{"formula": "PuAc2Rb3S6", "sg": "#12", "xc": "r2SCAN+rVV10 shifted to the HSE06 gap", "RI (long-wavelength limit)": 1.99, "electronic contribution to the dielectric constant": 3.96, "refractive index at 589 nm": 2.04, "long-wavelength Δn": 0.097, "birefringence value (Δn) at λ = 589 nm": 0.113, "Abbe number": 25}
{"formula": "Sn2TlBr5", "sg": "#140", "xc": "r2SCAN+rVV10 shifted to the HSE06 gap", "RI (long-wavelength limit)": 2.40, "electronic contribution to the dielectric constant": 5.74, "refractive index at 589 nm": 2.56, "long-wavelength Δn": 0.085, "birefringence value (Δn) at λ = 589 nm": 0.132, "Abbe number": 11}
{"formula": "GaK2Sb2", "sg": "#62", "xc": "r2SCAN+rVV10 shifted to the HSE06 gap", "RI (long-wavelength limit)": 2.81, "electronic contribution to the dielectric constant": 7.92, "refractive index at 589 nm": 3.65, "long-wavelength Δn": 0.888, "birefringence value (Δn) at λ = 589 nm": 2.238, "absorption threshold for vertical transitions at α = 1 μm⁻¹ [eV]": 1.64}
{"formula": "W3PbRb2O12", "sg": "#166", "xc": "r2SCAN shifted to the HSE06 gap", "RI (long-wavelength limit)": 2.16, "electronic contribution to the dielectric constant": 4.65, "refractive index at 589 nm": 2.26, "long-wavelength Δn": 0.043, "birefringence value (Δn) at λ = 589 nm": 0.041, "Abbe number": 15}